1. structurally distorted (100)-oriented cubic TaN with a bare surface, surface Ta atom (bonded to 5 N, and to C of the adsorbate; 0.5 Å below the adsorbate-free surface's top heavy atom; one of 2 alike) beside intact adsorbed C2H4, areal coverage of 0.65 per square nanometer: PBEsol ΔSCF on r2SCAN+rVV10 geometries (remark: its lab check passed, but had no case like this; the thin slab distorts; the surface is metastable, as it has a lower form; the slab is probably too thin, so it may be 0.4 eV off) core-level Ta 4f7/2 binding-energy shift (relative to the substrate's own line) -0.45 eV